Computed values

Calculations on the protolytic elimination of H2 from GeH3OH + H2O to form GeH2(OH)2 in the gas phase with ωB97M-V//ωB97X-D3(BJ) (remark: this method missed its lab check on activation energies) yield an enthalpy of activation at 298 K (singlet pathway, from separated reactants) of 156.6 kJ/mol.
Calculations on the (Cl_C–C_Si) defect complex in 4H-SiC (on the hexagonal site of C and the quasi-cubic site of Si, magnetic moment 1 μB at charge +2 and 0 μB at charge +1, metastable configuration at charge +2) with r2SCAN + one-dimensional multiphonon theory with HSE06 coupling (remark: such values missed their lab check badly, and real capture can be far faster) yield a direct multiphonon hole capture cross-section at room temperature, charge state +1 of 3e-21 cm².
Calculations on the (N_As–Ga_As) defect complex in GaAs (+1 charge state, S = 1/2, symmetry close to C1) with HSE yield a combined contribution of all arsenic atoms to the net spin magnetisation of 0.37 electrons, a combined contribution of all gallium atoms to the net spin magnetisation of 0.63 electrons and a combined contribution of all nitrogen atoms to the net spin magnetisation of 0.00 electrons.
With DD-r2SCAN, we obtain for the point defect Pt_i in α-Al2O3 (R-3c) (overall spin moment 1 μB when the defect charge is +3, 0 μB when it is +2) (remark: the same atoms are lower as another defect) a mass-weighted structural difference ΔQ = (Σ mi ΔR_i²)^½ between charge states +3 and +2 of 2.07 amu^½ Å and a maximum atomic displacement between charge states +3 and +2 of 0.20 Å.
Calculations on the aqueous cleavage of the Si-Si bond of SiH2(NH2)-SiH3 (a cluster model of silicon-rich nitride) by F⁻ (plus 3 explicit H2O, etchant conc. 1 M, proceeding associatively on a path other than the lowest found) with ωB97M-V/C-PCM//B3LYP-D4 (remark: this method missed its lab check; rough, as a constrained structure stands in for a saddle) yield a ΔG‡(25 °C, largest rise from reactants or any earlier minimum) of 64.0 kJ/mol.
Calculations on the recoil ejection of O from the surface of fluorinated bixbyite In2O3(111) with 3.4 bridging F per nm² (O sitting 0.63 Å below the top atom, 3-fold coordinated to substrate In, kicked straight out along the normal, lateral cell area 1.78 nm², 0 K) with r²SCAN (remark: on a coarse k-mesh that may miss the band edges) yield a computed band gap Eg of the slab prior to recoil of 1.75 eV.
Calculations on grain-boundary self-diffusion of Au along the Σ5 (210)[001] STGB in fcc Au with GGA-PBEsol (remark: the same calculation in r2SCAN missed its lab check) yield a Q = E_f + Em along [001] (E_f = 0 if no defect must form) of 0.65 eV and a Q = E_f + Em along [1-20] (E_f = 0 if no defect must form) of 0.64 eV.
Calculations on a zero-bias MIM junction of FE HfO2(001) (Pca2_1) with W(110) on both sides (8 cation planes thick, bcc W strained to fit the film, abrupt single-domain model, polarization counted from cubic fluorite, with 1/2 O added for each outermost cation at its top interface, polarized toward the top interface) with PBEsol on r2SCAN+rVV10 geometries (remark: not checked against measurements) yield an n-type Schottky barrier shift at the top interface with respect to the stoichiometric case of -0.20 eV.
Calculations on an O atom (neighbours Ga at 1.79 Å (which has 4 O), Ga at 1.81 Å (4 O)) in amorphous GaZnO_x (Ga/Zn = 5/1) (melt-quench model no. 3, without defects, 1 eV smearing, energy calibration from the experimental ZnO peak position) with r2SCAN with a full core hole (remark: such values missed their lab check; a learned potential made the glass) yield an O K-edge onset energy (σ = 0.25 Mb) of 531.58 eV, an absorption-weighted mean photon energy ⟨E⟩ at the O K edge from 528 to 548 eV of 538.30 eV, an oxygen K-edge absorption peak energy (1st of 3 peaks) of 533.5 eV, a photon energy of O K-edge absorption peak 2 of 3 of 537.6 eV and an O K-edge photoabsorption peak location (no. 3 of 3) of 543.8 eV.
With r2SCAN + T-matrix and Boltzmann transport, we obtain for the point defect Ba_Si in Si (defect charge +1, spin moment 1 μB, off-site Ba configuration, n_def = 1×10²⁰ cm⁻³, scattering by free carriers excluded) (remark: this method missed its lab check on dopants that give free carriers; leaves out scattering by the defect's spin or reorientation; rough, as an atom is too loosely held to be harmonic) a phonon thermal conductivity degradation (T = 300 K) of 77 % and a defect contribution to the thermal resistivity at room temperature of 21 m K/kW.
With rev-vdW-DF2, we obtain for Ir(acac)(CO)2 adsorbed on Ir(111) precovered with 3.7 NH per nm² (1.61 nm² cell, acac: acetylacetonate) (remark: the layer has a lower arrangement that the search missed; the search may have missed a lower arrangement of the layer) an Ir–C bond distance in the adsorbate of 2.04 Å.
With RPBE on rescaled rev-vdW-DF2 geometries, we obtain for Sc_Si in ScSi(010) (Sc termination, depth 2.1 Å) (axis convention c < a < b, Sc does not stay on the substitutional site) (remark: the same calculation in rev-vdW-DF2 missed its lab check on pure metals; a host atom moved far off its site) a substitutional energy of Sc at the Si site (μ_Sc and μ_Si from the pure solids) of 2.81 eV.
Calculations on tetragonal (P42/nmc) Hf0.5Zr0.5O2 with La on 6.25% of the cation sites and Cl on 3.12% of the anion sites (stress-free, one quasi-random Hf15Zr15La2O62Cl2 cell) with r²SCAN (remark: not checked against measurements; the tetragonal cell is distorted, and is tetragonal only on average) yield a tr(ε∞)/3 of 4.86.
With HSE06 on r2SCAN geometries, we obtain for a Ga atom (neighbours O at 1.88, 1.89 and 1.90 Å; nearest metal Ga at 3.03 Å; 2.27 Å from the defect) with the most spin in its sphere at an O vacancy holding one H (charge 0; as H on metal; the missing O was bonded to 3 Ga; nearest metals Ga at 1.9 Å, Ga at 2.1 Å, Ga at 2.3 Å, Ga at 3.1 Å and Ga at 3.1 Å) in amorphous Ga2O3 (remark: not checked against measurements; a learned potential made the glass; this method's Ga and In couplings were 30 to 70% too small in two measured radicals; the isotropic part lacks core polarization; this form is never the stable one in HSE06) an isotropic average Tr(A)/3 of the ⁶⁹Ga hyperfine tensor of 3823 MHz, a ⁶⁹Ga hyperfine tensor eigenvalue closest to zero of 3759 MHz, an intermediate-magnitude principal value of the ⁶⁹Ga hyperfine tensor of 3762 MHz and a largest-magnitude principal value of the ⁶⁹Ga hyperfine tensor of 3950 MHz.
Calculations on a parallel bilayer of CdI2-type ZnBr2 on SnSe2 with its upper layer shifted 7/12 of the cell's long diagonal from AbC CaB stacking (lateral sites named A, B, C from below, anions in upper case, cations in lower case, layers strained to a common in-plane lattice, AbC AbC at 1/3) with r2SCAN+rVV10 (remark: not checked against measurements) yield an E − E(AbC AbC) of 10.72 meV per unit cell, an interlayer separation measured between the facing planes of atoms of 3.348 Å and a Δφ (electrostatic potential in vacuum, above minus below) of 80.0 mV.
Calculations on the third intermediate in the aqueous cleavage of the Ge-O bond of Ge(OH)3-OH by H2O2 (keeping its O-O bond) (3 further explicit waters, etchant at 1 mol/L, associative path; at this point: adduct) with ωB97M-V/SMD//B3LYP-D4 yield a bond order (Wiberg) of the Ge–O linkage to the departing fragment of 0.37, an intrinsic atomic orbital (IAO) charge on the Ge center of 1.73 e and a partial charge on the leaving oxygen from intrinsic atomic orbital analysis of -0.70 e.